{"formula": "Au2CuSn3", "sg": "P-3m1", "xc": "DFT (PBE)", "calculated bandgap [eV]": 0.00}
{"formula": "GeSi₇C₈", "sg": "P3m1", "case": "Ga substitutional on Si (site 6 of 7), 14.3% Ga doping", "xc": "hybrid DFT (HSE06)", "remark": "doubtful", "total spin moment ms of the cell [μ_B]": 0.280, "maximum spin magnetic moment on a single atom [μ_B]": 0.125}
{"formula": "W₃Mo₂(010) surface", "sg": "Fmmm", "case": "film thickness 6.8 Å", "xc": "DFT (r2SCAN)", "remark": "doubtful: it includes the strain energy of another functional's geometry", "γ_surf [J/m^2]": 3.43}
{"formula": "Sb₂S₃", "sg": "C2/m", "case": "ultrathin sheet, 1 monolayer", "xc": "PBE+D3(BJ)", "E_form [eV/atom]": -0.30}
{"formula": "HfZrTi₃N₅", "sg": "Imm2", "xc": "r2SCAN+rVV10", "DOS near EF (about ±0.4 eV) [states/eV per atom]": 0.400}
{"formula": "Ru3Rh", "sg": "Imm2", "xc": "DFT (PBE)", "average distance between Rh and its 12 nearest neighbours [angstrom]": 2.696}
{"formula": "InGaS₂", "sg": "R3m", "case": "ultrathin sheet, 3 layers thick", "xc": "DFT (LDA)", "CBM effective mass [m_0]": 0.19}
{"formula": "LiOsO₃(112̄0) surface", "sg": "R3̄c", "case": "film thickness 5.1 Å", "xc": "DFT (PBE)", "remark": "doubtful: it includes the strain energy of another functional's geometry", "γ_surf [J/m^2]": 1.19}
{"formula": "HfWO₄", "sg": "Pc", "xc": "DFT (PBE)", "V/N [Å^3/atom]": 11.1}
{"formula": "PtSeTe", "sg": "P3m1", "case": "neutral antisite Pt on the Se sublattice, 27-atom supercell, referenced to the pure elements", "xc": "DFT (PBE)", "remark": "doubtful: it includes the strain energy of another functional's geometry", "defect formation energy [eV]": 0.55}
{"formula": "Hg₂AlIn₃Te₈", "sg": "C2", "xc": "PBEsol+D3", "V/N [Å^3/atom]": 32.9}
{"formula": "InI(010) surface", "sg": "Cmcm", "case": "film thickness 12.5 Å", "xc": "r2SCAN+rVV10+SOC", "γ_surf [J/m^2]": 0.21}
{"formula": "IrCu(112̄0) surface", "sg": "P6̄m2", "case": "film thickness 4.0 Å", "xc": "PET-OMAD-S (machine-learned potential)", "γ_surf [J/m^2]": 2.60}
{"formula": "ZrNbO₄", "sg": "P4̄m2", "xc": "DFT (r2SCAN)", "remark": "doubtful", "DOS near EF (about ±0.4 eV) [states/eV per atom]": 0.501}
{"formula": "Ti₃MoAl₈", "sg": "Imm2", "case": "neutral B in an interstitial position, 24-atom supercell, referenced to the pure elements", "xc": "MACE-MPA-0 (machine-learned potential)", "defect formation energy [eV]": 0.16}
{"formula": "MgCu2-type BaRh₂", "case": "neutral Ba vacancy defect, 24 atoms/cell", "xc": "DFT (PBEsol)", "remark": "doubtful: the average over energy may be far from the value at the Fermi level itself, and can even change the other way", "DOS near EF (about ±0.4 eV) [states/eV per atom]": 1.538}
{"formula": "InGa₂PSb₂", "sg": "Imm2", "case": "neutral antisite Sb on the Ga sublattice (next to 2 P and 2 Sb), 30-atom supercell, referenced to the pure elements", "xc": "SevenNet-l3i5 (machine-learned potential)", "defect formation energy [eV]": 1.13}
{"formula": "TaNbN", "sg": "P4/nmm", "xc": "DFT (PBE)", "elastic modulus C33 [GPa]": 373.3, "elastic modulus C44 [GPa]": 88.46}
{"formula": "Sb₄Se₃Te₃", "sg": "Cm", "case": "ultrathin sheet, 1 monolayer", "xc": "HSE06@PBE", "remark": "doubtful", "electron affinity (EA) [eV]": 4.10}
{"formula": "SnSi₃", "sg": "P6̄m2", "xc": "DFT (PBEsol)", "remark": "doubtful: the k-mesh, or the interpolation on it, may be too coarse", "DOS near EF (about ±0.4 eV) [states/eV per atom]": 0.092}
{"formula": "P", "case": "ultrathin sheet", "xc": "HSE06@PBE", "calculated largest Eg near the Fermi energy [eV]": 2.701, "calculated gap between the highest occupied and lowest unoccupied levels [eV]": 2.701}
{"formula": "rutile SnO2", "sg": "P42/mnm", "case": "N substituting for O, under -0.8% of biaxial strain in the (001) plane, 1 in 16", "xc": "MACE-MPA-0 (machine-learned potential)", "energy of substitution [eV]": 4.42}
{"formula": "HfTaO₄(112̄0) surface", "sg": "R3̄m", "case": "film thickness 3.5 Å", "xc": "SevenNet-l3i5 (machine-learned potential)", "γ_surf [J/m^2]": 0.74}
{"formula": "In₃PAs₂(100) surface", "sg": "C2", "case": "film thickness 18.9 Å", "xc": "DFT (LDA)", "electron affinity (EA) [eV]": 4.61}
{"formula": "SrB₆(110) surface", "sg": "Pm3̄m", "case": "film thickness 11.8 Å", "xc": "DFT (r2SCAN)", "γ_surf [J/m^2]": 3.04}
{"formula": "AuCuIn₈(010) surface", "sg": "C222", "case": "film thickness 11.9 Å", "xc": "DFT (PBE)", "γ_surf [J/m^2]": 0.38}
{"formula": "YAlN₂", "sg": "R3̄m", "case": "Zn substitutional on Y, 1/7 substitution", "xc": "PBE0", "calculated largest Eg near the Fermi energy [eV]": 2.192, "calculated gap between the highest occupied and lowest unoccupied levels [eV]": 0.000}
{"formula": "WMo₂", "sg": "P3̄m1", "xc": "DFT (PBE)", "calculated bandgap [eV]": 0.00}
{"formula": "hexagonal La₂O₃(001) surface", "sg": "P3̄m1", "case": "film thickness 6.0 Å", "xc": "vdW-DF-cx", "electron affinity (EA) [eV]": 1.43, "experimental value": "La2O3 (P-3m1): electron affinity 1.9 eV"}
{"formula": "Mg2CdZnO4", "sg": "C2/m", "case": "N substituting for O (next to 1 Cd, 3 Mg and 2 Zn), 25% N", "xc": "DFT (PBE)", "remark": "doubtful: the moment doesn't fit the electron count, so bands are partly filled on this k-mesh", "calculated largest Eg near the Fermi energy [eV]": 1.057, "calculated gap between the highest occupied and lowest unoccupied levels [eV]": 0.000}
{"formula": "InGa₂Al₂Sb₅(112̄0) surface", "sg": "R3m", "case": "film thickness 8.9 Å", "xc": "HSEsol", "ionization energy [eV]": 5.09}
{"formula": "Si3GeC4", "sg": "Pm-3m", "xc": "DFT (PBE)", "incompressibility [GPa]": 214}